Simulation summary

Task: estimate the MS1 result for Sc2AlInSe6 (space group Cm).
Answer: calculated direct band gap 1.537 eV